Simulation summary

[DFT-r2SCAN] Y2Ir3Si5 [Ibam], (011) surface: workfunction = 4.23 eV
[DFT-r2SCAN] SrAg4In8 [I4/mmm], (310) surface: workfunction = 3.91 eV
[DFT-r2SCAN] orthorhombic Y₃Cu₂(010) [Cmmm, #65]: workfunction = 2.89 eV
[DFT-r2SCAN] orthorhombic Mg₂ZrIr₃(110) [Cmmm, #65]: workfunction = 4.00 eV
[DFT-r2SCAN] Ta7B4C4 [Immm], (001) surface: workfunction = 3.08 eV
[DFT-r2SCAN] triclinic Li₂Mg₂Ag₅(101̄) [P1̄, #2]: workfunction = 3.64 eV
[DFT-r2SCAN] orthorhombic ThPd(211) [Pnma, #62]: workfunction = 3.25 eV
[DFT (LDA)] tetragonal Mo₅Cr₄(211) [I4/mmm, #139], no spin: workfunction = 4.53 eV
[DFT-r2SCAN] cubic Ru₂NbAl(331) [Fm3̄m, #225]: workfunction = 4.39 eV
[DFT-r2SCAN] SrLaAuSi3 [Fmmm], (012) surface: workfunction = 3.46 eV
[DFT-r2SCAN] trigonal TiCrAs₂(101̄2) [P3̄m1, #164]: workfunction = 4.63 eV
[DFT-r2SCAN] trigonal V₂Ru₃In(101̄1) [P3̄m1, #164]: workfunction = 4.11 eV
[DFT-r2SCAN] Sr2PdAl2 [Immm], (110) surface: workfunction = 2.33 eV
[DFT-r2SCAN] TiNiSi-type NbOsSi(012): workfunction = 4.36 eV
[DFT-r2SCAN] beta′-AgZn [Pm-3m], (211) surface: workfunction = 4.25 eV
[DFT-r2SCAN] Zr3NiN [Cmcm], (011) surface, no spin: workfunction = 3.55 eV
[DFT-r2SCAN] C14 HoOs₂(101̄0): workfunction = 3.21 eV
[DFT-r2SCAN] orthorhombic HfMoSi(112) [Pnma, #62]: workfunction = 4.26 eV
[DFT-r2SCAN] rock-salt SnAs [Fm-3m], (110) surface: workfunction = 4.61 eV
[DFT-r2SCAN] tetragonal Ta₂Ge(111) [I4/mcm, #140]: workfunction = 4.11 eV
[DFT-PBEsol] orthorhombic Ca₂In(112) [Pnma, #62]: workfunction = 3.08 eV
[DFT-r2SCAN] Nb3B4 [Immm], (017) surface: workfunction = 4.06 eV [experimental value: Nb3B4 (Immm): work function 3.89 eV (298 K)]
[DFT-r2SCAN] tetragonal Ta₄VSi₃(321) [I4/mcm, #140]: workfunction = 4.43 eV
[r2SCAN+rVV10] hexagonal SrRh₃Zn₂(213̄1) [P6/mmm, #191]: workfunction = 3.98 eV